the reaction Al(N(CH3)2)2(Cp)* → Al(N(CH3)2)(Cp)* + N(CH3)2* on Al/Rh-terminated RhAl(110) / rev-vdW-DF2 (remark: this method puts whole depositions too far uphill) / ΔE_rxn (species adsorbed separately): 0.04 eV
gas-phase reaction ZnH(OiPr) → Zn + iPrOH / PBE0-D3(BJ) (remark: not checked against measurements) / ΔH_rxn at 298 K: 24.4 kJ/mol / reaction entropy at 298 K and 1 bar: 116 J/(mol K)
reaction Mo(C6H6)* → Mo* + C6H6* on Si-terminated hexagonal MoSi2(10-11) / harmonic transition-state theory on RPBE//rev-vdW-DF2 (remark: the saddle has no imaginary mode on a rigid slab; a much lower path may exist; DFT didn't follow the whole path) / log10(kf/s⁻¹) at 200 °C: -17.0 / log10(kf/s⁻¹) at 300 °C: -11.8 / log10(kf/s⁻¹) at 400 °C: -8.2 / log10 kb (s⁻¹ per site, unit coverages) at 300 °C: 0.7
CH₃CH/Mo₃Si(110) (Si-terminated) / r2SCAN+rVV10//rev-vdW-DF2 (remark: the same calculation in rev-vdW-DF2 missed its lab check) / formation energy referenced to gas-phase CH₄ and H₂: 1.66 eV
cyclo[CH(SiCl3)CHCHCHCH] adsorbed on Ni/Si-terminated NiSi(010) (axes b < a < c) / rev-vdW-DF2 / zero-point energy change on adsorption (ΔZPE): 0.02 eV / q_ads (Bader): -1.26 e / work function shift on adsorption at 1 adsorbate per 1.16 nm²: -0.11 eV / highest harmonic vibrational frequency of the adsorbate: 3111 cm^-1
AlAs (F-43m), Sb on Al's site at the antiphase boundary on (110), after sliding sideways from the ideal structure, charge 0 / PBEsol on r2SCAN geometries (remark: not checked against measurements; the reference site may not be converged) / segregation energy at the site closest to the fault plane (negative = bound): -0.904 eV
InGaZnO4 (P2/m), Zn on In's site, with its cations ordered, in its lowest form at each charge / DD-r2SCAN (remark: not checked against measurements) / relaxation volume ΔV_rel of the 0 charge state: -4.8 Å^3
hydrogenated amorphous silicon carbon nitride (SiCN:H) with 39 at.% H (model composition Si₃₆N₂₂C₂₈H₅₄), one CO2 molecule, bottleneck ring of one model cell (13 Si, 10 C, 3 N), center-to-nearest-atom distance 1.98 Å in the undisturbed glass, minimum contact distance 2.27 Å (O···H) / rev-vdW-DF2 on r2SCAN+rVV10 geometries (remark: not checked against measurements; the glass is a bond-switching model; for the intact gas, which may also react with the glass) / activation energy of permeability (peak of the lowest-barrier path across the glass, gas-phase reference): 0.32 eV / migration energy Em (deepest site to the peak of the lowest-barrier path across the glass): 0.74 eV
gas-phase ion-pair formation e⁻ + MoCpMe(CO) → MoCpMe⁻ + CO⁺ + e⁻ / ωB97M-V//ωB97X-D3(BJ) (remark: not checked against measurements; a ground state's spin is unsure) / thermodynamic energy threshold E_thr at 0 K: 15.17 eV
the gas-phase dissociative electron attachment e⁻ + BCl2(OSiMe3) → BCl2⁻ + OSiMe3 / B2GP-PLYP-D3(BJ)//ωB97X-D3(BJ) (remark: not checked against measurements) / thermodynamic energy threshold E_thr at 0 K: 5.31 eV
gas-phase reaction AsH2(OMe) → AsH + MeOH / PBE0-D3(BJ) (remark: not checked against measurements) / ΔH_rxn at 298 K: 133.0 kJ/mol / reaction entropy at 298 K and 1 bar: 150 J/(mol K)
2×1-reconstructed clean Si(001) surface at −3.0% biaxial in-plane strain, reaction Bi (second layer) + Si (top layer) → Bi (top layer) + Si (second layer) (direct exchange between the top two layers; the two bonded atoms swap places directly, with no adatom or vacancy to help), 2.22 nm² supercell / r2SCAN+rVV10 (remark: not checked against measurements) / Ea from an intermediate: 0.52 eV / reverse activation energy: 1.99 eV
α-quartz SiO2 (P3221), P on Si's site next to a vacancy of O, charge -1, C1 symmetry, local vibrational mode: the highest of 2, mostly of atoms other than the defect's P, in a phonon gap / RPBE at r2SCAN's lattice (remark: its lab check passed, but had no case like this) / harmonic wavenumber: 926 cm^-1
the gas-phase dissociative ionization e⁻ + MoPhF5 → MoPhF4⁺ (rearranged) + F + 2 e⁻ / B2GP-PLYP-D3(BJ)//ωB97X-D3(BJ) (remark: not checked against measurements; a ground state's spin is unsure) / thermodynamic energy threshold E_thr at 0 K: 11.85 eV
clean CoSi₂(111) surface with Si–Co–Si trilayer termination, surface Co atom (bonded to 7 Si, and to Cl of the adsorbate; 0.5 Å below the adsorbate-free surface's top heavy atom) beside reacted SiH3Cl (split into SiH3 (on Co and Si) and Cl (on Co and Si)), at a coverage of 0.91/nm² / r2SCAN on r2SCAN+rVV10 geometries (remark: other products may be lower) / ground-state partial charge on Co from Bader analysis: -0.78 e / q_Bader(Co) with the core hole (hole charge included): -0.54 e
the gas-phase dissociative ionization e⁻ + AlCl3(PMe3) → AlCl3 + PMe3⁺ + 2 e⁻ / r2SCAN-D4//ωB97X-D3(BJ) (remark: not checked against measurements) / thermodynamic energy threshold E_thr at 0 K: 9.14 eV